Calculated properties

Within RPBE, a 5-atom Sn cluster on W(110), with half a layer of O in threefold hollows (2×1) (lowest form found, unreacted with the surface) (remark: the same calculation in r2SCAN+rVV10 missed its lab check; a larger cell may hold a lower, longer shape; the flat form isn't level) is found to have an energy required to detach a single atom from the cluster onto the bare surface as an isolated adatom of 0.00 eV.

Nb_5 supported on hydroxylated α-Al$_2$O$_3$ (0001) with 15.3 bridging OH/nm² (lowest-energy geometry found, no chemical reaction with the support) was studied in rev-vdW-DF2 (remark: the same calculation in r2SCAN+rVV10 missed its lab check; may include a change of the surface itself; rests on an intact structure that is metastable against reacting with the surface), where its energy required to detach a single atom from the cluster onto the bare surface as an isolated adatom equals 4.63 eV.

Within DFT-PBEsol, monolayer MoSe$_2$ with an adsorbed Nb_4 cluster (lowest-energy geometry found, no chemical reaction with the support) (remark: the same calculation in r2SCAN+rVV10 missed its lab check; the program warned about an electronic state) is found to have an energy required to detach a single atom from the cluster onto the bare surface as an isolated adatom of 2.88 eV and an average binding energy per atom of the supported cluster, free-atom reference (positive = bound) of 4.91 eV.

monolayer MoTe$_2$ with an adsorbed Fe_5 cluster (lowest-energy geometry found, no chemical reaction with the support) was studied in rev-vdW-DF2 (remark: the same calculation in r2SCAN+rVV10 missed its lab check; an atom lies within the surface; includes the cost of raising sunken adatoms to the surface; rests on an intact structure that is metastable against reacting with the surface), where its energy required to detach a single atom from the cluster onto the bare surface as an isolated adatom equals -0.34 eV.

Within rev-vdW-DF2, a 3-atom Pt cluster on the hydroxylated m-HfO$_2$ (-111) surface, with terminal and bridging OH coverages of 2.3 and 2.3 nm⁻² (lowest-energy geometry found, no chemical reaction with the support) (remark: the same calculation in r2SCAN+rVV10 missed its lab check; rests on an intact structure that is metastable against reacting with the surface) is found to have an energy required to detach a single atom from the cluster onto the bare surface as an isolated adatom of 1.39 eV.

a 6-atom Ni cluster on β-Si3N4(10-10) with 4.5 NH2 and 4.5 NH per nm² (lowest form found, unreacted with the surface) was studied in rev-vdW-DF2 (remark: the same calculation in r2SCAN+rVV10 missed its lab check; may include a change of the surface itself; an atom lies within the surface; rests on an intact structure that is metastable against reacting with the surface), where its energy required to detach a single atom from the cluster onto the bare surface as an isolated adatom equals 1.09 eV.

a supported Sb4 cluster on low-cristobalite SiO$_2$(101) covered with OSiMe3 at 2.4 groups/nm² and OH at 2.4 groups/nm² (lowest-energy geometry found, no chemical reaction with the support) was studied in DFT-PBEsol (remark: the same calculation in r2SCAN+rVV10 missed its lab check; an atom lies within the surface; may include a change of the surface itself; includes the cost of raising sunken adatoms to the surface; includes a change of depth between the clusters), where its energy required to detach a single atom from the cluster onto the bare surface as an isolated adatom equals 4.34 eV.

a 5-atom Zn cluster on the bare NiAl(110) surface (lowest-energy geometry found, no chemical reaction with the support) was studied in r2SCAN+rVV10 (remark: this method missed its lab check; a larger cell may hold a lower, longer shape; the flat form isn't level), where its energy required to detach a single atom from the cluster onto the bare surface as an isolated adatom equals 0.42 eV.